First-principles data

Sn4S6SeTe (space group #160), Te_i^{0} defect, 24-atom cell by r2SCAN => maximum host-atom displacement Δr_max 0.151 Å
Cs4Ag2PBi (space group #38), Bi_Ag^{0} defect, 32-atom cell by r2SCAN => maximum host-atom displacement Δr_max 0.635 Å
In2Ag2SiS6 (space group #9), Si_S^{0} defect (site 2 of 6), 44-atom cell by HSE06 => maximum host-atom displacement Δr_max 0.510 Å
Ga2In2PAs3 (space group #6), F_i^{0} defect, 32-atom cell by r2SCAN => maximum host-atom displacement Δr_max 0.168 Å